DFT results

Q: What does LDA+U give for TaAuO<sub>3</sub> (R-3c)?
A: The hole mass (harmonic mean over directions) is 1.265 m_e.

Q: What does TASK give for Na2HfF6 (P-62m) (remark: doubtful)?
A: The hole mass (harmonic mean over directions) is 5.767 m_e.